Calculated properties

## Cu1 Ga2 In1 O4 (space group C2/m, #12), neutral vacancy on the Cu sublattice (VCu), 32-atom host supercell, chemical potentials taken from the elemental phases
DFT (PBEsol) results
formation energy E<sub>f</sub>: 0.27 eV

## Ca1 Cu2 Ge2 Y1 (space group P-3m1, #164)
PET-OMAD-S (machine-learned potential) results
lowest zone-center optical phonon frequency (negative if imaginary): 30.51 cm-1

## WSSe (space group P-6m2)
rev-vdW-DF2 results
reciprocal of the direction-averaged inverse hole effective mass: 0.770 m_e

## Ga2 S1 Te1, 2D slab
r2SCAN+SOC results
E<sub>vac</sub> − E<sub>CBM</sub>: 4.06 eV

## Nb2 Pd1 S4 Se2 (space group C2/m, #12), 2D slab, 2 monolayers
r2SCAN+D3(BJ) results
work function Φ: 5.44 eV

## Fe1 Mo1 V2 (space group P4/mmm, #123), Cu-for-Fe substitution (Cu<sub>Fe</sub>), 1 of 8 replaced
DFT (r2SCAN) results
remark: doubtful: the reference from which the result counts may be unsound
substitutional energy: 0.36 eV

## Fe1 La2 O6 Sn1 (space group R-3, #148), (11-20) face, film thickness 11.6 Å
HSEsol results
remark: not the ground state
largest local magnetic moment (spin contribution): 4.108 μB

## Cs1 K1 Na2 Se1 Te1 (space group Pm, #6)
DFT (r2SCAN) results
reciprocal of the direction-averaged inverse hole effective mass: 1.185 m_e
ΔE<sub>mix</sub> vs. P21/m CsKNa<sub>2</sub>Te<sub>2</sub> and P21/m CsKNa<sub>2</sub>Se<sub>2</sub>: 10.23 meV per atom

## Ge2 La3 Pd1 Sn3 (space group P-62m, #189)
PET-MAD-S 1.6 (machine-learned potential) results
V/N: 25.3 A^3/atom

## La4ZrSc3Bi2Sb2 (space group C2)
hybrid DFT (HSE06) results
remark: doubtful: the cell and its end members may not have kept one structure
ΔE<sub>mix</sub> vs. I4mm La<sub>2</sub>Sc<sub>2</sub>BiSb and I4mm La<sub>2</sub>Zr<sub>2</sub>BiSb: 6.480 meV per atom

## Ge2 Hf1 Si6 Ti3 (space group C2, #5), neutral vacancy on the Ge sublattice (VGe) (10-fold site), 36-atom supercell
hybrid DFT (HSE06) results
DOS near E<sub>F</sub> (about ±0.4 eV): 0.328 states/eV per atom

## Rh2 Ru1 Ta1 (space group P4/mmm, #123), Ir-for-Ru substitution (IrRu), 1 of 8 replaced
mBEEF results
DOS near E<sub>F</sub> (about ±0.4 eV): 0.665 states/eV per atom

## Ca1 Mg1 O6 Ti2 (space group Pmn2<sub>1</sub>, #31)
rigid-ion Morse (force field) results
VRH shear modulus G: 101.6 GPa
Young's modulus E in the Hill approximation: 257.0 GPa
max. Γ phonon freq. (computed cell): 851.4 cm-1
Hill-averaged Poisson ratio: 0.264
polycrystalline P-wave velocity: 8.943 km s⁻¹
polycrystalline transverse sound velocity: 5.061 km s⁻¹

## Al1 Ni1 O4 Sc1 (space group Imma, #74), neutral vacancy on the O sublattice (VO) (4-fold site), 28-atom supercell
DFT (r2SCAN) results
remark: not the ground state; doubtful: the result may have an error that comes from the set-up or the analysis
average displacement of first-nearest-neighbor atoms away from the defect site: -0.063 Å

## Ac1 B1 Li2 S4 (space group I-42m, #121), (100) face, film thickness 6.3 Å
MS0 results
remark: doubtful: it includes the strain energy of another functional's geometry
γ<sub>surf</sub>: 0.72 J/m²

## Br5 Cl1 Cs2 Ti1 (space group I4mm, #107), (100) face, film thickness 3.7 Å
hybrid DFT (HSE06) results
E<sub>vac</sub> − E<sub>CBM</sub>: 3.99 eV

## Au1 La2 Si2 Zn1 (space group P-6m2, #187), neutral vacancy on the La sublattice (VLa), 24-atom supercell
DFT (r2SCAN) results
DOS near E<sub>F</sub> (about ±0.4 eV): 0.451 states/eV per atom

## LiN3 (space group R-3m), (11-20) surface, 9.7 Å film
GW (G0W0 from r2SCAN) results
remark: doubtful
theoretical smallest direct gap: 7.714 eV

## As4 Ga1 In4 Sb1 (space group I-4m2, #119)
MACE-MPA-0 (machine-learned potential) results
remark: without LO-TO splitting
maximum zone-center phonon frequency (no LO-TO splitting): 219 cm-1

## Au1 Bi1 Mg2 Pd4 (space group R-3m, #166), (11-20) face, film thickness 11.3 Å
r2SCAN+SOC results
remark: doubtful: it includes the strain energy of another functional's geometry
γ<sub>surf</sub>: 0.93 J/m²

## Cd1 Cr1 F6 (space group R-3, #148), neutral H at an interstitial site (H<sub>i</sub>), 32-atom supercell
DFT (r2SCAN) results
largest host-atom relaxation distance: 0.369 Å

## As1 Co1 Ni1 (space group Pnma, #62)
DFT (PBEsol) results
theoretical energy band gap: 0.00 eV

## In1 Ni2 Y1 (space group P6<sub>3</sub>/mmc, #194), neutral antisite Ni on the In sublattice (NiIn), 32-atom supercell
HISS results
DOS near E<sub>F</sub> (about ±0.4 eV): 0.428 states/eV per atom

## As2 Co1 Fe1 Pd2 (space group P-4m2, #115)
BLYP results
theoretical energy band gap: 0.00 eV

## Ca1 Ir2 O6 (space group P-31m, #162), (10-11) face, film thickness 6.6 Å
r2SCAN+D3(BJ)-ATM results
remark: doubtful: the cells may be in different spin or electronic states, so their differences needn't come from the stated change
magnetic moment: 0.44 μB/atom

## chalcopyrite zinc tin antimonide, vanadium-for-Sn substitution, 25% V doping
DFT (r2SCAN) results
remark: doubtful: the moment doesn't fit the electron count, so bands are partly filled on this k-mesh
total spin moment per cell: 2.107 μB
largest local magnetic moment (spin contribution): 2.172 μB

## As1 Ba1 F1 Mg1 (space group P4/nmm, #129), P-for-As substitution (PAs), 1 of 8 replaced
PET-OMat-S (machine-learned potential) results
substitutional energy: 0.02 eV

## Al4 Ir1 Ni2 Ru1 (space group R-3m, #166), (11-20) face, film thickness 10.4 Å
HISS results
work function Φ: 5.04 eV

## Fe4 Ge6 Hf1 (space group I-42m, #121), (100) face, film thickness 9.1 Å
DFT (PBEsol) results
magnetic moment: 0.26 μB/atom

## Hf1 In1 Se2 (space group R3m, #160), (11-20) face, film thickness 5.4 Å
SevenNet-l3i5 (machine-learned potential) results
γ<sub>surf</sub>: 0.41 J/m²

## TaCu5 (space group P4/mmm), (110) surface, 7.7 Å film
optPBE-vdW results
theoretical energy band gap: 0.00 eV

## Ba2 Bi2 Sn1 (space group Cmc2<sub>1</sub>, #36), (100) face, film thickness 9.4 Å
hybrid DFT (HSE06) results
valence band maximum below the vacuum level: 3.14 eV